First-principles data

Task: estimate the r²SCAN+rVV10 result for RuO4 on hydroxylated β-Ga2O3(010) with 5.8 nm⁻² terminal and 5.8 nm⁻² bridging OH (non-dissociative adsorption, θ = 0.73 nm⁻²).
Answer: shortest bond from adsorbate Ru to surface O 2.51 Å, shortest bond from adsorbate O to surface Ga 2.19 Å, shortest hydrogen bond (O-H···O, from the surface's H to the acceptor) 2.28 Å and largest change in Ru-O bond length on adsorption 0.045 Å